Formula; Space group; Case; Method; net atomic charge of Al from Bader analysis, defect charge state +1 [e]
cubic ordered Mg0.125Zn0.875Se; F-43m; Al substitutional on Mg, ordered alloy; DFT (r2SCAN); 2.25